When rutile-type ZrO$_{2}$ is calculated with DFT-PBEsol, the lattice constant a is 4.852 Å and the c is 3.240 Å.